First-principles data

CsHg2TlTe3Se [P1] by GGA-PBEsol -> harmonic mean of the directional hole effective masses 0.759 m_e, isotropic shear modulus μ (Hill approximation) 6.31 GPa, Young's modulus (Voigt–Reuss–Hill average) 16.28 GPa, highest zone-center phonon frequency of the computed cell 217.1 1/cm, 50th-percentile optical transition energy 3.041 eV, formation energy referenced to the I222 phases of CsHg2TlTe4 and CsHg2TlSe4 3.796 meV/atom
Al5PAsSb3 [R3m], V_Al⁰ center (next to 4 Sb), relative to the pure elements, supercell of 40 atoms by LDA (remark: doubtful) -> defect formation enthalpy ΔH_f 2.16 eV
In5AsSb4 [I-4], (100) surface, 5.1 Å film by HISS+SOC -> ionization potential 4.78 eV
InGa6Sb7 [P1], V_Ga⁰ center (site 3 of 6), relative to the pure elements, supercell of 28 atoms by PET-OMat-S (machine-learned potential) -> defect formation enthalpy ΔH_f 1.89 eV
Y2Si2O7 [P21/m], Ta_Y center, sublattice concentration 1/8 by r²SCAN -> computed maximum gap around the Fermi energy 4.147 eV, computed energy of the lowest unoccupied state relative to the highest occupied state 1.282 eV
RbAgC2 [P4/mmm], (110) surface, 9.5 Å film by HISS -> ionization potential 5.93 eV
Ir3Al4 [R-3m], V_Al⁰ center (11-fold site), simulation box of 28 atoms by r²SCAN -> electronic density of states near the Fermi level (within about 0.4 eV) 0.386 states/eV per atom
MgYNiCu [F-43m], (110) surface plane, 11.4 Å slab by HISS+SOC -> work function 3.16 eV
ScPd, (110) film, about 9 Å thick, with Hf for the outermost Sc by mBEEF -> electronic density of states near the Fermi level (within about 0.2 eV) 0.812 states/eV per atom
UO2F2 [R-3m], freestanding sheet, 4 ML by HSE06+D3(BJ) -> computed minimum direct band gap 5.009 eV, harmonic mean of the directional hole effective masses 5.367 m_e
AgAlS2 [P3m1], Hg substituting for Al, 1 in 9 by HSE06 (remark: doubtful: it includes the strain energy of another functional's geometry) -> substitutional energy 4.45 eV
Hf3ZrN4 [P-6m2] by r²SCAN -> a 3.146 Å, unit-cell edge length c 10.87 Å
Mo3CrC4 [Imm2], (100) surface plane, 4.3 Å slab by BLYP -> work function 3.74 eV
In5NP4 [Cm], neutral P vacancy (site 3 of 4), 30-atom cell by LDA (remark: doubtful) -> total spin magnetic moment of the cell 0.057 μ_B, largest on-site spin moment 0.008 μ_B
tetragonal BaMoO4, Pd_Mo center, sublattice concentration 1/4 by GGA-PBEsol -> computed energy of the lowest unoccupied state relative to the highest occupied state 0.838 eV
ZrS3 [P21/m], Y substituting for Zr, 1 in 8 by vdW-DF2 (remark: doubtful: the moment doesn't fit the electron count, so bands are partly filled on this k-mesh) -> total spin magnetic moment of the cell 0.868 μ_B, largest on-site spin moment 0.102 μ_B
NaClF2 [R-3m], (10-10) surface plane, 8.6 Å slab by LDA (remark: doubtful: it includes the strain energy of another functional's geometry) -> surface energy per unit area 0.40 J m⁻²
YMn3Al4O12 [Im-3], Cd_Mn center, sublattice concentration 1/6 by r²SCAN (remark: not the ground state) -> a 7.205 Å, doped-site bond distance d_avg, averaged over the 4 nearest neighbours 2.133 Å, ΔV/V (per-atom volumes) 1.627 %
AsP, Ge substituting for As in a sheet, 6.25% Ge by HSEsol -> computed energy of the lowest unoccupied state relative to the highest occupied state 1.212 eV, total spin magnetic moment of the cell 1 μ_B, largest on-site spin moment 0.209 μ_B
CaAg2Ga2 [P4/nmm], (100) surface plane, 4.3 Å slab by GAM -> computed E_gap 0.00 eV
Pb4STe3 [C2/m], (100) surface, 14.5 Å film by GGA-PBEsol -> conduction band minimum below the vacuum level 4.22 eV
Hf2TiCrN4 [I-4m2] by HSE06 -> electronic density of states near the Fermi level (within about 0.2 eV) 0.271 states/eV per atom, spin polarization near the Fermi level 15.46 %, largest on-site spin moment 2.998 μ_B
YScTa2Ir4P4 [Pm] by PET-OMAD-S (machine-learned potential) -> Debye temperature Θ_D from the average sound velocity 277.6 K
W5Mo [P4/mmm], (101) surface plane, 12.0 Å slab by GGA-PBEsol -> surface energy per unit area 4.01 J m⁻²
Zr2NbVO8F2 [Cm] by r²SCAN -> ΔE_f -3.27 eV atom⁻¹
MnC6N6H8O2 [C2/m], V_O⁰ center, relative to the pure elements, supercell of 46 atoms by r2SCAN+rVV10 -> defect formation enthalpy ΔH_f 1.99 eV
Cu3Si [C2/m] by r2SCAN+rVV10 -> electronic density of states near the Fermi level (within about 0.4 eV) 0.288 states/eV per atom
Ir5GaAl4 [P4/mmm], Ga_Al⁰ center (site 2 of 2), simulation box of 40 atoms by HSE12s -> electronic density of states near the Fermi level (within about 0.4 eV) 0.265 states/eV per atom
Sc5As3Se3 [Pmm2] by r²SCAN -> computed E_gap 1.49 eV
PtNi2CuAl4 [P4mm], (110) surface plane, 10.3 Å slab by GGA-PBEsol -> work function 4.78 eV
Zr4AlAs [P4/mcc], (101) surface plane, 6.3 Å slab by r²SCAN -> mean nearest-neighbour (NN) spacing 2.760 Å, z_max − z_min of the slab's atomic positions 4.914 Å, shortest nearest-neighbor distance 2.683 Å
CdHgSSe [P3m1], V_Se⁰ center (site 2 of 3), simulation box of 36 atoms by sX-LDA -> computed maximum gap around the Fermi energy 0.794 eV, computed energy of the lowest unoccupied state relative to the highest occupied state 0.794 eV